Calculated properties

Sc4Mg3Au (space group P4/mmm); DFT-r2SCAN; DOS at EF with SOC: 0.68 per eV per atom
V6W5Ru (space group Immm); DFT-r2SCAN; DOS at EF with SOC: 0.49 per eV per atom; cohesive energy per atom with spin-orbit coupling (SOC): 6.14 eV/atom
Pt9In2Ga (space group P4/mmm); DFT-r2SCAN; DOS at EF with SOC: 0.65 per eV per atom
Rh3Sb (space group Pm-3m); DFT-r2SCAN; DOS at EF with SOC: 0.39 per eV per atom